Calculated properties

| Formula | Space group | Functional | Remark | Formation energy [eV/atom] |
|---|---|---|---|---|
| ZnCo3Ge2 (zinc cobalt germanide) | P6/mmm | HSE06 | doubtful: it includes the strain energy of another functional's geometry | 0.0 |
| Al2Ga2As2PSb | P2 | optPBE-vdW | - | -0.4 |